Computed values

Q: What does DFT-PBEsol give for the Si-containing Σ = 17 (530)[001] symmetrical tilt boundary in BCC W (1.14 solute atoms per nm²) (remark: the same calculation in r2SCAN missed its lab check)?
A: The min. E_seg, E(most stable segregation site) − E(most stable site in bulk W) is -1.03 eV.